Computed values

According to r²SCAN, an oxygen vacancy next to a scandium vacancy in cubic Sc2O3 (Ia-3, #206) (most favourable atomic arrangement for each defect charge) (remark: the supercell may bias an open shell's anisotropy; not checked against measurements) has a minimum principal component of the elastic dipole tensor, charge state -2, Fermi level at the valence band maximum (positive for expansion) of 4.5 eV, an elastic dipole tensor, middle principal component, q = -2, EF at VBM, positive if the defect expands the lattice of 6.3 eV and an elastic dipole tensor, max. principal value (q = -2, EF at VBM, > 0 for expansion) of 11.1 eV.
At the B3LYP-D4/C-PCM level, the first intermediate in the aqueous cleavage of the Si-N bond of Si(OH)3-N(SiH3)2 (a cluster model of silicon nitride) by HF with H3PO4 (3 further explicit waters, etchant at 1 mol/L, its parts already together, associative path; at this point: adduct) shows a distance between the central Si and the leaving N of 1.746 Å, an interatomic distance between Si and F in the new bond of 1.736 Å and an angle between the newly formed bond and the leaving-group bond of 91 degrees.
At the r²SCAN level, an O atom (bonded to 1 In and 2 Ga; 2.54 Å from the defect) at interstitial H (charge -1; as H on metal; nearest metals Ga at 1.6 Å, In at 2.5 Å, Ga at 3.0 Å, Ga at 3.2 Å and Ga at 3.5 Å) in a-InGaO (In:Ga = 1:5) (remark: such values missed their lab check; a learned potential made the glass; usually not the lowest form at this charge) shows a nuclear quadrupole coupling constant C_Q of ¹⁷O of 5.20 MHz and a η (EFG) of 0.22.
According to r²SCAN+rVV10, an O atom (bonded to N, and to Ta of the surface) of intact adsorbed N2O on bare cubic TaN(100), distorted (coverage 0.65 per nm²) (remark: the thin slab distorts; the surface is metastable, as it has a lower form; at best metastable, as a reacted form is lower) has an O–N bond length of 1.47 Å, a distance from adsorbate O to the bonded surface Ta atom of 1.97 Å and a height relative to the topmost heavy atom of the surface before adsorption of 1.6 Å.
According to r²SCAN+rVV10, the reaction Mo(CO)6 → Mo(CO)5* + CO* at a full inhibitor layer of HCOOH (bound by HCOOH → CHO2* + ½ H2; 7.2 per nm²), less one molecule per cell, on clean molybdenum (110) surface (lateral cell area: 1.54 nm²) (remark: the inhibitors move aside, over an unknown barrier) has a smaller reactive Mo-C separation at the transition state of 2.21 Å and a longer reacting Mo-C distance at the transition state of 3.19 Å.
According to scalar-relativistic Hartree-Fock, the selenium–krypton neutral-atom pair in isolation (pair energy minus the sum of the isolated-atom energies, lowest state found) (remark: not checked against measurements) has an interatomic potential energy U(r) at r = 1.3 Å of 50.42 eV, an interatomic potential energy U(r) at r = 1.4 Å of 34.22 eV, an interatomic potential energy U(r) at r = 1.5 Å of 23.30 eV, an interatomic potential energy U(r) at r = 1.6 Å of 15.97 eV, an interatomic potential energy U(r) at r = 1.8 Å of 7.856 eV and an interatomic potential energy U(r) at r = 2 Å of 4.339 eV.
At the ωB97M-V//r²SCAN+rVV10 level, the reaction Sr* + F* + CH4(g) → Sr(CH3)* + HF(g) at a top Sr atom (originally bonded to 7 F) on (111)-oriented SrF2 surface (lateral cell area of 1.29 nm²) (remark: not checked against measurements) shows a ΔE_uptake of the ligand of 3.13 eV.
At the rev-vdW-DF2 level, the reaction Mo(N(CH3)2)2(NH3)* → Mo(N(CH3)2)2* + NH3* on Mo/N-terminated β-Mo2N(001) (remark: this method puts whole depositions too far uphill; the program warned about an electronic state) shows a reaction energy E_rxn, non-interacting separate adsorbates of -0.11 eV.